First-principles data

According to N12, a neutral Te vacancy (site 1 of 3) in Mo2V2S5Te3 [P3m1] (36-atom cell, from the pure elements) (remark: doubtful: it includes the strain energy of another functional's geometry) has a ΔE_f of 2.14 eV.
At the MS-PBEl level, the neutral oxygen self-interstitial in TiGe3O8 [#10] (48-atom cell, from the pure elements) (remark: doubtful: it includes the strain energy of another functional's geometry) shows a ΔE_f of 3.02 eV.